Computed values

Formula & Symmetry & Case & Method & Remark & Result \\
\hline
Rb4LiH5 & R-3m & - & PET-MAD-S 1.6+D3(BJ) (machine-learned potential) & - & minimum optical phonon frequency ω$_{min}$ at the Γ point (imaginary modes negative) -216.1 1/cm \\
PbGeSi$_{6}$ & Amm2, #38 & - & MS2 & doubtful: it includes the strain energy of another functional's geometry & ΔE$_{f}$ 0.21 eV/atom \\
FeBe$_{3}$ & P4/mmm, #123 & - & r2SCAN & not the ground state & ΔE$_{f}$ -0.12 eV/atom \\
Pd2Ni4ZnCd5 & I4/mmm & at 6 GPa & HSE06 & - & cell volume per atom 14.5 Å³ per atom \\